{"formula": "thermal atomic layer deposition of Ru on Ru(10-15) from RuO4 and N2H4, with RuO4 dosed first", "case": "doses: 10 Pa for 2 s then 100 Pa for 10 s, with 5 s purges", "xc": "a mean-field microkinetic model on rev-vdW-DF2 (worse than guessing on published processes)", "remark": "this model missed its lab check; every site acts as a step edge in the model; self-limited growth", "net areal density of Ru atoms added per cycle at 200 °C [atoms/nm²]": 4.5, "net areal density of Ru atoms added per cycle at 300 °C [atoms/nm²]": 4.3, "net areal density of Ru atoms added per cycle at 400 °C [atoms/nm²]": 4.2}